DFT results

corundum (alumina), germanium incorporated on the aluminum sublattice paired with a vacancy on the aluminum sublattice, charge -2, atom: Ge with 6 O at 1.85 to 1.94 Å, part of the defect / HSE06 ΔSCF on r2SCAN geometries (remark: such values missed their lab check) / core-level Ge 2p binding-energy shift (relative to Ge on Al's site at charge +1): -1.59 eV
monoanion [HfCl(OH)₄(H₂O)]⁻ in water solution, octahedral, S = 0 / ωB97M-V/SMD//B3LYP-D4 with no outer waters / Wiberg bond order from Hf to Cl: 0.51 / lowest Wiberg bond order from Hf to hydroxide: 0.72 / highest Wiberg bond order from Hf to hydroxide: 0.82 / Wiberg bond order from Hf to water: 0.27
amorphous InZnO_x (In/Zn = 1/5), In atom (bonded to 5 O; 3.39 Å from the defect) at an O vacancy holding one H (charge +1; as H on metal; the missing O was bonded to 3 In; nearest metals In at 2.1 Å, In at 2.2 Å, In at 2.9 Å, In at 3.5 Å and Zn at 3.6 Å) / r2SCAN (remark: not checked against measurements; a learned potential made the glass; without the cell's charged background, about 0.2 eV higher per unit of positive charge; with the core hole its sign may differ) / initial-state In 1s binding-energy shift (relative to its element's mean in the defect-free film): -0.07 eV / initial-state In 1s binding-energy shift (relative to the same atom without the defect): 0.01 eV
wurtzite AlN with Lu on 16.7% of the cation sites, stress-free, one quasi-random Al40Lu8N48 cell / r2SCAN (remark: not checked against measurements) / lattice constant a: 3.211 Å / lattice constant c: 5.057 Å
amorphous Si3N4 with 4.3 NH2 and 4.3 NH per nm², reaction [CHO2]* + Hf(NMe2)4 → NMe2* + [CHO2]Hf(NMe2)3 (Hf(NMe2)4 = tetrakis(dimethylamido)hafnium) at a full inhibitor layer of HCOOH (bound by HCOOH + NH2* → CHO2* + NH3; 4.3 per nm²), less one molecule per cell,, 1.16 nm² cell, gas at 10 Pa / transition-state theory on rev-vdW-DF2//r2SCAN+rVV10 (remark: not checked against measurements; an unconfirmed saddle; its edge-sharing tetrahedra may be unusually reactive; one patch of a glass that a learned potential made; the slab has a lower form; with estimated vibrations) / log10 of the net rate per site in s⁻¹, ignoring competing reactions (150 °C): -8.0 / log10 of the net rate per site in s⁻¹, ignoring competing reactions (250 °C): -7.6 / log10 of the net rate per site in s⁻¹, ignoring competing reactions (350 °C): -7.3
thermal ALD of Al3Sc on Al/Sc-terminated Al3Sc(111) from Sc(Me-amd)Cp2, then Al(CH3)3, doses: 10 Pa for 2 s then 100 Pa for 10 s, with 5 s purges, Me-amd: N,N'-dimethylacetamidinate / a mean-field microkinetic model on r2SCAN+rVV10//rev-vdW-DF2 (worse than guessing on published processes) (remark: this model missed its lab check; the model has no sink for the precursor's carbon, so any that stays limits growth; no growth of Al3Sc, with solid ScN favoured; that may be false, as this functional puts deposition too far uphill) / net Al growth per cycle (100 °C): 0.00 atoms/nm² / net Sc growth per cycle (100 °C): 0.00 atoms/nm²
silicon, substitutional tin dopant paired with an interstitial carbon atom, charge 0, atom: Si with 1 C at 1.79 Å, 3 Si at 2.32 to 2.64 Å and 1 Sn at 2.67 Å, 1.8 Å from the defect / r2SCAN ΔSCF (remark: such values missed their lab check; one k-point can split like atoms by about 0.3 eV; the frozen core may make Si's shifts 10 to 20% too large) / core-level Si 2p binding-energy shift (relative to the perfect crystal): 0.22 eV / initial-state part of the Si 2p shift (relative to the perfect crystal): 0.18 eV / final-state (screening) part of the Si 2p shift (relative to the perfect crystal): 0.04 eV
SiF2I2 adsorbed on Si-terminated NiSi2(111) / rev-vdW-DF2 / zero-point energy change on adsorption: 0.02 eV / net Bader charge on the adsorbate: -0.02 e / work function change on adsorption (one adsorbate per 1.15 nm²): 0.05 eV / highest harmonic wavenumber of the adsorbate: 912 cm-1
clean m-HfO₂(-111), Ga atom (bonded to 3 C, and to O of the surface) of intact adsorbed GaEt3, areal coverage of 0.76 per square nanometer / PBEsol ΔSCF on r2SCAN+rVV10 geometries (remark: not checked against measurements) / core-level Ga 2p3/2 binding-energy shift (relative to Ga bonded to 3 C in gaseous GaEt3): -1.68 eV
bare Mo(110), reaction InMe3 → InMe2* + Me* (InMe3 = trimethylindium) at a full inhibitor layer of (dimethylamino)trimethylsilane (bound by SiMe3(NMe2) → SiC5H14N* + ½ H2; 2.0 per nm²), 1.54 nm² cell / rev-vdW-DF2//r2SCAN+rVV10 (remark: not checked against measurements; the inhibitors move aside, over an unknown barrier; the top may be a constrained point on the way into the layer) / transition-state energy (relative to the separated reactants): 0.39 eV
polar orthorhombic (Pca21) ZrO2 with Mg on 6.25% of the cation sites and compensating vacancies on 3.12% of the O sites, (001) film at 0% biaxial strain, one quasi-random Zr30Mg2O62 cell, single domain, axis 1 the long one and 3 along the polarization as counted from fluorite / r2SCAN+rVV10 (remark: the polar phase is strongly distorted) / clamped-ion piezoelectric constant e33: 0.48 C/m² / internal-strain part of the piezoelectric constant e33: -0.80 C/m² / clamped-ion elastic constant C33: 433 GPa
OH-terminated α-cristobalite SiO₂(101) bearing 4.9 single Si–OH groups per square nanometer, surface O atom (bonded to H and Si, and to Hf of the adsorbate; level with the adsorbate-free surface's top heavy atom) beside the adsorbed product of the step O-H* + Hf(OMe)4 → O-Hf(OMe)3* + MeOH, areal coverage of 0.61 per square nanometer / PBEsol ΔSCF on r2SCAN+rVV10 geometries (remark: its lab check passed, but had no case like this; the product may have lower forms) / core-level O 1s binding energy (from the vacuum level of the adsorbate-free surface, calibrated to one measured line): 539.41 eV / core-level O 1s binding-energy shift (relative to the substrate's own line): 1.47 eV
amorphous InGaO_x (In/Ga = 2/1), O atom (bonded to 3 In and 1 Ga at 2.07 to 2.27 Å), quenched, defect-free, sample ID 2 / r2SCAN with semicore states (remark: such values missed their lab check; a learned potential made the glass) / quadrupole coupling C_Q of ¹⁷O: -3.38 MHz
pristine Cu(111), TaCl5 adsorbed on a full inhibitor layer of aniline (bound by aniline → C6H6N* + ½ H2; 5.4 per nm²), less one molecule per cell,, 1.48 nm² of surface per supercell / rev-vdW-DF2//r2SCAN+rVV10 (remark: not checked against measurements) / molecular adsorption energy (negative if bound): -0.43 eV
O interstitial in an amorphous In-Zn mixed oxide (In:Zn = 5:1 by moles of metal), at a site where it rests at charge 0 as a peroxide ion, with O bonded to Zn at 2.05 Å, In at 2.30 Å, In at 2.37 Å, and O bonded to In at 2.12 Å, In at 2.23 Å, In at 2.39 Å, Fermi level at the conduction band minimum, against ½O2 / DD-PBE0 (remark: a learned potential made the glass; not checked against measurements, and a related check on crystals missed; a single hole may be bound too weakly; one site in one model; includes a lasting rearrangement of the glass) / formation energy (charge -1): 0.00 eV
amorphous InGaZnO_x (In/Ga/Zn molar ratio 2/1/1), O atom (neighbours Ga at 1.87 Å (which has 5 O), In at 2.06 Å (6 O), In at 2.10 Å (5 O)), defect-free, melt-quenched sample 3, broadened by 1 eV, energy scale aligned to the experimental peak of ZnO / LAK with a full core hole on r2SCAN geometries (remark: not checked against measurements; a learned potential made the glass) / peak cross-section of the O K-edge absorption (1st of 3 peaks): 0.74 Mb / peak cross-section of the O K-edge absorption (2nd of 3 peaks): 0.79 Mb / peak cross-section of the O K-edge absorption (3rd of 3 peaks): 0.85 Mb
gas-phase reaction NbCl4Br → NbCl4 + Br / a collision-limit estimate on PBE0-D3(BJ) (remark: not checked against measurements) / log10 of an upper bound on the high-pressure rate constant in s⁻¹ (200 °C): -7.0 / log10 of an upper bound on the high-pressure rate constant in s⁻¹ (300 °C): -2.9 / log10 of an upper bound on the high-pressure rate constant in s⁻¹ (400 °C): 0.0
Na₂Tl [No. 20], r2SCAN cell and atomic positions, with b > c > a / r2SCAN (remark: its Fermi surface is small, so slight doping could change this greatly) / mean Fermi velocity: 3.51 ×10⁵ m/s
tantalum carbide [No. 225], nickel incorporated on the tantalum sublattice, chemical-potential range limited by precipitation of the pure elements or by vacancies forming spontaneously, without other compounds as competing phases / RPBE on r2SCAN geometries (remark: not checked against measurements) / solution energy (Ta-rich, Ni from bulk Ni): 2.54 eV / solution energy (C-rich, Ni from bulk Ni): 2.13 eV
(3-aminopropyl)triethoxysilane adsorbed on amorphous Si2N2O with 1.7 NH2, 3.4 OH and 3.4 NH per nm², undissociated, 0.85 molecules/nm² / r2SCAN+rVV10 (remark: not checked against measurements; one small patch, and a learned potential made the glass; the surface is metastable, as it has a lower form) / adsorption energy (negative if bound): -1.52 eV
am-InGaZnO₄, Zn atom (bonded to 4 O; 3.50 Å from the defect) at interstitial H (charge -1; as H on metal; nearest metals Ga at 1.7 Å, Zn at 1.7 Å, Ga at 3.0 Å, In at 3.3 Å and Ga at 3.4 Å) / r2SCAN (remark: such values missed their lab check; a learned potential made the glass; the structure isn't a minimum in HSE06; usually not the lowest form at this charge) / quadrupole coupling C_Q of ⁶⁷Zn: 31.3 MHz / field-gradient asymmetry η: 0.31
HCl on hydroxylated β-Ga₂O₃(010) (5.8 terminal and 5.8 bridging OH per nm²), coverage 0.73 per nm², reacted: split into Cl (on Ga) and H (on O), 1 Cl-H bond opened / r2SCAN+rVV10 (remark: not checked against measurements; other products may be lower) / reactive adsorption energy from the gas (negative if exothermic): -1.44 eV
SiHI* → SiH* + I* on the Si-terminated tetragonal WSi₂(112) surface / rev-vdW-DF2 (remark: this method missed its lab check; no saddle was found on the path) / energy of the proposed path's top above the adsorbed reactant: 0.09 eV
gas-phase reaction SiH2Br2 → SiBr2 + H2 / transition-state theory on r2SCAN-D4//PBE0-D3(BJ) (remark: not checked against measurements) / log10 of the high-pressure rate constant in s⁻¹ (200 °C): -16.9 / log10 of the high-pressure rate constant in s⁻¹ (300 °C): -11.5 / log10 of the high-pressure rate constant in s⁻¹ (400 °C): -7.8